{"compound": "K2O6Rb2SSe", "space_group": "#156", "method": "DFT-r2SCAN", "density [g/cm³]": 3.190, "mean distance to the nearest neighbour [Å]": 2.050, "lattice constant a [Å]": 6.125, "lattice constant c [Å]": 7.308, "mean distance from K to its 6 nearest neighbours [Å]": 2.864, "mean distance from Rb to its 6 nearest neighbours [Å]": 3.017}
{"compound": "HfO4Sn", "space_group": "#141", "method": "DFT-r2SCAN", "density [g/cm³]": 7.744, "mean distance to the nearest neighbour [Å]": 1.962, "lattice constant a [Å]": 6.736, "lattice constant c [Å]": 6.828, "mean distance from the Sn site to its 4 nearest neighbours [Å]": 1.937}
{"compound": "CsCl-type CdLa", "method": "DFT-r2SCAN", "density [g/cm³]": 6.852, "mean distance to the nearest neighbour [Å]": 3.407, "lattice constant a [Å]": 3.934, "mean distance from the Cd site to its 8 nearest neighbours [Å]": 3.407, "observed": "a = 3.91 Å (CsCl type (B2))"}
{"compound": "C4CuInN4", "space_group": "#215", "method": "DFT-r2SCAN", "density [g/cm³]": 2.127, "mean distance to the nearest neighbour [Å]": 1.332, "lattice constant a [Å]": 6.042, "mean distance from the In site to its 4 nearest neighbours [Å]": 2.150}